## clean Cu(111) vs. amorphous TiO2 with 4.1 OH/nm², initial uptake of HfCl4 after the inhibitor butylphosphonic acid (100 Pa; a full layer wherever it stays), p_precursor = 10 Pa
transition-state theory on r2SCAN+rVV10 (no better than guessing on published processes) results
remark: this method missed its lab check on sticking probabilities; first steps on ideal surfaces, not a film's selectivity; one patch of a glass that a learned potential made; the limits are for a further step that takes 1 s or no time; this approach missed its lab check on selectivity; uptake on Cu(111) is rough; uptake on TiO2 may be too high
lower bound on the uptake rate on Cu(111) relative to that on TiO2 at 150 °C, as log10: -15.8
lower bound on the uptake rate on Cu(111) relative to that on TiO2 at 250 °C, as log10: -16.0
lower bound on the uptake rate on Cu(111) relative to that on TiO2 at 350 °C, as log10: -16.1
maximum log10 ratio of uptake rates, Cu(111) over TiO2, at 150 °C (upper bound): -8.9
maximum log10 ratio of uptake rates, Cu(111) over TiO2, at 250 °C (upper bound): -7.9
maximum log10 ratio of uptake rates, Cu(111) over TiO2, at 350 °C (upper bound): -7.2